Simulation summary

r2SCAN meta-GGA predicts that Y$_3$PdCd$_2$ (space group P4/mmm) has a lowest optical phonon frequency at Γ (imaginary shown as negative) of 60.60 cm-1.

AM05 predicts that Sr$_2$SeH$_2$ (space group I4/mmm) has a lowest optical phonon frequency at Γ (imaginary shown as negative) of 96.67 cm-1, a relative permittivity ε$_r$ (electronic contribution, averaged over directions) of 5.186, a long-wavelength index of refraction (isotropic average) of 2.277 and a birefringence Δn (n$_e$ − n$_o$) of 0.013.

r2SCAN meta-GGA gives MgPtAs (space group F$\bar{4}$3m) a lowest optical phonon frequency at Γ (imaginary shown as negative) of 109.3 cm-1, an electron-phonon coupling constant λ of 0.856 and a mean free path of electrons at 300 K of 4.298 nm.

DFT (PBEsol) predicts that CuCNS (space group P6$_3$mc) (ε$_{biax}$ = -0.5% in the (10$\bar{1}$0) plane) has a lowest optical phonon frequency at Γ (imaginary shown as negative) of 26.32 cm-1, a relative permittivity ε$_r$ (electronic contribution, averaged over directions) of 5.049 and a long-wavelength index of refraction (isotropic average) of 2.247.